Calculated properties

LDA run on Hf4Mn2Ir4NiPtAl4 (I-42m) (remark: doubtful: it includes the strain energy of another functional's geometry) finished: ΔH_mix relative to Hf2MnIr2NiAl2 (P-4m2) and Hf2MnIr2PtAl2 (P-4m2) = -0.239 meV per atom